Calculated properties

According to scalar-relativistic CCSD(T), an isolated pair of neutral Fe and Xe atoms (lowest electronic state found, head-on collision, by centre-of-mass energy) (remark: not checked against measurements; less sure, as one determinant describes the pair poorly) has a minimum internuclear distance at a collision energy of 1 eV of 2.549 Å and a minimum internuclear distance at a collision energy of 100 eV of 1.117 Å.

At the scalar-relativistic CCSD(T) level, a neutral Sc atom interacting with a neutral Fe atom in vacuum (head-on approach along the lowest potential curve found, at the stated c.m. energy) (remark: not checked against measurements) shows a minimum internuclear distance at a collision energy of 10 eV of 1.278 Å, a minimum internuclear distance at a collision energy of 30 eV of 1.105 Å, a minimum internuclear distance at a collision energy of 100 eV of 0.883 Å, a minimum internuclear distance at a collision energy of 300 eV of 0.690 Å, a minimum internuclear distance at a collision energy of 1000 eV of 0.504 Å and a minimum internuclear distance at a collision energy of 3000 eV of 0.3371 Å.

According to scalar-relativistic r2SCAN, an isolated pair of neutral La and Pb atoms (lowest electronic state found, head-on collision, by centre-of-mass energy) (remark: not checked against measurements; r2SCAN's free La atom has a configuration that isn't the lowest in CCSD(T); lacks spin-orbit coupling, which matters here) has a minimum internuclear distance at a collision energy of 1 eV of 2.251 Å, a minimum internuclear distance at a collision energy of 3 eV of 2.141 Å, a minimum internuclear distance at a collision energy of 10 eV of 1.926 Å, a minimum internuclear distance at a collision energy of 30 eV of 1.659 Å and a minimum internuclear distance at a collision energy of 100 eV of 1.332 Å.